F on O's site next to Mg on Zr's site in monoclinic ZrO2 in P21/c (charge 0, spin 1/2, on the O site with 3 Zr at a mean 2.09 Å, about C1 symmetry, nucleus: F with 1 Mg at 2.06 Å and 2 Zr at 2.16 to 2.26 Å, part of the defect, 2.74 Å from the atom with the most spin) was studied in DD-PBE0 on HSE06 geometries (remark: this charge is never the stable one), where its isotropic ¹⁹F hyperfine coupling a equals 4.01 MHz, its axial ¹⁹F hyperfine coupling b (A∥ = a + 2b) equals 6.68 MHz and its net spin on the atom (in its Voronoi cell) equals 0.002 electrons.